cassiterite (tin dioxide), Cr_Sn center, N↑ − N↓ equivalent to 2 μB at q = 0 and 3 μB at q = -1 by HISS + one-dimensional multiphonon theory with HSE06 coupling (remark: other routes probably dominate; such values missed their lab check badly, and real capture can be far faster) => direct multiphonon capture cross-section at 300 K (electron capture at charge 0) 2.8e-22 cm², direct multiphonon capture cross-section at 300 K (hole capture at charge -1) 2.8e-15 cm²
P-4m2 Si₃Ge with 7.5×10²⁰ Mg atoms/cm³ occupying 6.25% of the Ge positions, ordered-alloy model without spin-orbit coupling, periodic arrangement of neutral dopant atoms, undoped bulk r2SCAN cell dimensions by HSE06 on r2SCAN geometries (remark: not checked against measurements; its carriers are neither clearly free nor bound; the valence band edge is ill-defined) => computed mean energy of the lowest minority-spin impurity band in the gap (above the valence band edge) 0.15 eV, computed bottom of the lowest minority-spin impurity band in the gap (above the valence band edge) 0.05 eV, computed top of the lowest minority-spin impurity band in the gap (above the valence band edge) 0.51 eV, filling of the lowest minority-spin impurity band in the gap 57 %, share on Mg of the lowest minority-spin impurity band in the gap 5 %, share on Mg's neighbors of the lowest minority-spin impurity band in the gap 33 %
amorphous In-Zn mixed oxide with a molar In-to-Zn ratio of 1:1, In atom (bonded to 5 O and 1 H; to 5 O without the defect; 2.15 Å from the defect) at an O vacancy with one H 2.0 Å away (charge -1; as H on metal; the missing O was bonded to 1 In and 3 Zn; the metals nearest to the vacant site are In at 1.6 Å, Zn at 1.9 Å, Zn at 2.1 Å, Zn at 2.6 Å and Zn at 3.3 Å) by HSE06 on r2SCAN geometries (remark: such values missed their lab check, which had only other elements; a learned potential made the glass; it may ionize in a larger cell; metals trap two of the electrons, and in HSE06 such forms are almost never as stable as charge +1) => quadrupole coupling C_Q of ¹¹⁵In -172 MHz
an extra K atom in amorphous ZnSnO3, charge +1, mean over cells by DD-PBE0 on r2SCAN geometries (remark: not checked against measurements; a learned potential made the glass) => barrier to migrate 10 Å from its lowest site 2.65 eV
reaction [CH3][N]1[SiH]2[N]([CH3])[C]12[CH3]* → [CH3][N]1[Si]2[N]([CH3])[C]12[CH3]* + H* on Ni/Si-terminated NiSi(010) (axes b < a < c) by r2SCAN+rVV10//rev-vdW-DF2 (remark: the same calculation in rev-vdW-DF2 missed its lab check; it probably has a faster way to split) => energy of the transition state relative to the gas-phase reactant -3.11 eV
tantalum nitride [P6̄m2, hexagonal], Cl interstitial migration, parallel to [001], the direction of highest diffusivity, in Cl₂ gas at 1 bar, treated as a dilute solid solution with no compound phases, at equilibrium Cl replaces one N and pushes it off its site by r2SCAN+rVV10 + harmonic transition-state theory on rescaled r2SCAN geometries and vibrations (remark: not checked against measurements; the small cell strains the interstitial, raising its energy; the small cell strains the saddle, raising its energy; a lower path may have been missed; reaching this path from the most stable site may cost more) => log10 of the permeability in atoms/(m s) (100 °C) -160.9, log10 of the permeability in atoms/(m s) (400 °C) -81.4, log10 of the permeability in atoms/(m s) (800 °C) -44.5
(101) surface of α-cristobalite SiO₂ with 4.9 Q³ silanols/nm², band of the bend of OH bonded to Zr (mixed with the motion of the slab's own bonds; torsion of OH bonded to Si; one mode per cell) at the reacting site before the step Zr-O-H* + HfCl4 → Zr-O-HfCl3* + HCl (earlier: ZrCl4 binds at O-H and loses Cl as HCl, then H2O replaces the grafted group's Cl with OH, releasing HCl (three times)), simulation cell of 1.6 nm² by r2SCAN+rVV10 (remark: less sure, as it couples to atoms that were held) => share of the named motion in the band 41 %
amorphous HfO2 with 6.7 OH per nm², reaction O-ZrCl3* + H2O → O-ZrCl2(OH)* + HCl (co-reactant's ligand exchange; following O-H* + ZrCl4 → O-ZrCl3* + HCl; the grafted Zr is bonded to one O and one OH of the surface), 1.19 nm² cell by HSE06-D3(BJ)//r2SCAN+rVV10 (remark: one patch of a glass that a learned potential made; the saddle may be that of another motion) => computed gap of the thin slab with its surface states (at the transition state) 5.31 eV
Si₄O₅N₂-covered Si(001), Si atom (bonded to 1 H at 1.49 Å and 3 Si at 2.29 to 2.34 Å; bonded to the added H; 0.9 Å into the Si from the interface) at interstitial H (charge -1; 1.0 Å into the Si from the interface) in a stack by PBEsol ΔSCF on HSE06 geometries (remark: atoms' shifts narrowly missed their lab check; one small model of the interface; a bond of the stack has broken; the frozen core made Si's shifts 12% too large in test molecules) => core-level Si 2p binding-energy shift (relative to the same atom without the defect) -0.48 eV, initial-state part of the Si 2p shift (relative to the same atom without the defect) -0.47 eV, final-state (screening) part of the Si 2p shift (relative to the same atom without the defect) -0.01 eV
wurtzite AlN [P63mc], Os on Al's site, charge -1, spin 1, about C3v symmetry, nucleus: Os with 4 N at 2.11 to 2.17 Å, part of the defect and with the most spin by PBEsol on HSE06 geometries => net spin on the atom (in its Voronoi cell) 1.190 electrons
zircon (ZrSiO₄), N_O-N_O associate, charge +1, spin 1/2, about C1 symmetry, nucleus: Zr with 7 O at 2.10 to 2.29 Å and 1 N at 2.43 Å, 3.3 Å from the atom with the most spin by r2SCAN on HSE06 geometries (remark: a lower, rearranged state exists) => quadrupole coupling eQVzz/h of ⁹¹Zr -29.7 MHz, net spin on the atom (in its Voronoi cell) 0.032 electrons
transition state of the gas-phase ligand exchange Mo(N(CH3)2)4 + AlH3 → MoH(N(CH3)2)3 + AlH2(N(CH3)2), step 2 of the 2-step singlet mechanism by ωB97X-D3(BJ) => Al-N distance (bond that the reaction forms) 1.89 Å, Al-N Mayer bond order (bond that the reaction forms) 0.71
the reaction SiH2I2* → SiH2I* + I* on Si-terminated TaSi2(10-12) precovered with 7.9 CH3O per nm², 1.53 nm² cell by r2SCAN+rVV10//rev-vdW-DF2 (remark: the same calculation in rev-vdW-DF2 missed its lab check on clean surfaces' barriers; the surface itself rearranges; the layer rearranges into a lower form than its reference; an adsorbed state may be short-lived; it may split as it lands; the layer has a lower arrangement that the search missed; counts from the reactant's rearranged layer; the top may be too high, as its layer is in a higher form than the reactant's; the search may have missed a lower arrangement of the layer; may include a further rebuilding of the surface; the barrier may be far too high, as the top wasn't joined to the reactant; no saddle, as the path falls straight to the products; further bonds break past the saddle) => energy of the proposed path's top above the adsorbed reactant 1.27 eV
hydroxylated m-ZrO₂(001) at a bridging OH coverage of 7.5 nm⁻², surface Zr atom (bonded to 6 O, and to N of the adsorbate; 1.0 Å below the adsorbate-free surface's top heavy atom) beside the adsorbed product of the step O-H* + O-Hf(NEtMe)3* → (O)2Hf(NEtMe)2* + HNEtMe (earlier: Hf(NEtMe)4 binds at O-H and loses NEtMe as HNEtMe), surface coverage 0.93 nm⁻² by r2SCAN ΔSCF on r2SCAN+rVV10 geometries (remark: its lab check passed, but had no case like this; the product may have lower forms; less sure for a transition metal in a compound) => core-level Zr 3d5/2 binding-energy shift (relative to the substrate's own line) -0.09 eV, initial-state part of the Zr 3d5/2 shift (relative to the substrate's own line) -0.12 eV, final-state (screening) part of the Zr 3d5/2 shift (relative to the substrate's own line) 0.03 eV
a 4-layer stack of WSe2 in AbA BaB AbA BaB stacking, sites lettered from the bottom, anions in capitals by rev-vdW-DF2 (remark: not checked against measurements; sensitive to the choice of valence shells) => interlayer binding energy (per interface) 23.08 meV/Å²
gaseous W(CF3)Cl5, name: pentachloro(trifluoromethyl)tungsten by G0W0@ωB97X-D3(BJ)//ωB97X-D3(BJ) (remark: not checked against measurements) => binding energy of occupied level 19 (counted from the highest, with levels of like energy grouped) 23.3 eV, binding energy of occupied level 20 (counted from the highest, with levels of like energy grouped) 24.8 eV, binding energy of occupied level 21 (counted from the highest, with levels of like energy grouped) 25.6 eV, binding energy of occupied level 22 (counted from the highest, with levels of like energy grouped) 26.3 eV, binding energy of occupied level 23 (counted from the highest, with levels of like energy grouped) 38.0 eV, binding energy of occupied level 24 (counted from the highest, with levels of like energy grouped) 40.6 eV
ZB gallium arsenide, C_As-V_As associate, N↑ − N↓ equivalent to 1 μB at q = +1 and 0 μB at q = 0 by r2SCAN (remark: one charge is never the lowest (negative U); one charge would lose its carrier to a band; such energies were too low in their lab check) => vertical emission energy if radiative (electron capture at charge +1) 0.45 eV, vertical photoionization energy (hole release from charge +1) 0.50 eV
amorphous InGaZnO_x (In/Ga/Zn molar ratio 3/2/1), In atom (bonded to 6 O; 3.85 Å from the defect) at an O vacancy holding two H (charge 0; as two H on metals; the missing O was bonded to 3 In and 1 Ga; nearest metals In at 2.1 Å, Ga at 2.2 Å, In at 2.4 Å, In at 2.4 Å and Ga at 3.7 Å) by LAK on r2SCAN geometries (remark: such values missed their lab check, which had only other elements; a learned potential made the glass) => quadrupole coupling C_Q of ¹¹⁵In -295 MHz
pristine Al(111), ordered monolayer of the sulfonic acid C6H6O3S (R-SO3H → RSO3* + ½ H2, R = phenyl), areal density 3.63 nm⁻², 1-molecule supercell by rev-vdW-DF2 => mean number of bonds to the surface 2 per molecule, mean bond length from the molecule's O to the surface's Al 1.96 Å
4H-silicon carbide, Moᵢ center, 4H polytype, charge +2, spin 1, about Cs symmetry, nucleus: Si with 4 C at 1.76 to 2.04 Å and 1 Mo at 2.24 Å, 2.24 Å from the atom with the most spin, mean of 2 alike by PBEsol on HSE06 geometries (remark: the ground state is unsure; the isotropic part lacks core polarization) => isotropic ²⁹Si hyperfine coupling a 5.15 MHz, axial ²⁹Si hyperfine coupling b (A∥ = a + 2b) 1.15 MHz
P-4m2 GaAlAs₂ with 6.8×10²⁰ Cd atoms/cm³ occupying 6.25% of the Ga positions, ordered-alloy model without spin-orbit coupling, periodic arrangement of neutral dopant atoms, undoped bulk r2SCAN cell dimensions by r2SCAN (remark: not checked against measurements) => shift on doping of the lowest level into which the conduction band edge splits 0.040 eV, spectral weight of the lowest level into which the conduction band edge splits 74 %, shift on doping of the second-lowest level into which the conduction band edge splits 0.254 eV, spectral weight of the second-lowest level into which the conduction band edge splits 13 %, shift on doping of the third-lowest level into which the conduction band edge splits 0.518 eV, spectral weight of the third-lowest level into which the conduction band edge splits 8 %
wurtzite BeO [P63mc], Li migration by the vacancy mechanism, path: the lowest for long-range travel within one plane, on Be's site, paired with a vacancy of Be, charge -3 by r2SCAN (remark: the pair may not be bound; a rival form or path lies close; not checked against measurements) => migration volume (positive if pressure raises the barrier) -0.5 Å³, slope of the migration barrier with tensile biaxial strain in the (001) plane -5 meV/%, slope of the migration barrier with tensile strain under uniaxial stress along [100] (minimum over orientations) -59 meV/%, slope of the migration barrier with tensile strain under uniaxial stress along [100] (maximum over orientations) 61 meV/%
bilayer of α-In2Se3-type In2S3 (fourfold side up) on α-In2Se3-type In2S3 (fourfold side down) in AbBcA AcBbA stacking, 2 GPa out-of-plane compression, bottom-to-top site notation, anions capitalized by r2SCAN+rVV10 (remark: not checked against measurements; a layer's own planes slip at some shifts, so it may keep its form only by symmetry) => energy (enthalpy) relative to AbBcA BaCcB stacking 215.71 meV per unit cell, interlayer spacing between the facing atomic planes 3.445 Å
ZrC [Fm-3m], Re on Zr's site, rich limits set by the pure elements or spontaneous vacancies, ignoring other compounds by r2SCAN (remark: not checked against measurements) => solution energy (Zr-rich, Re from bulk Re) 2.25 eV, solution energy (C-rich, Re from bulk Re) 1.10 eV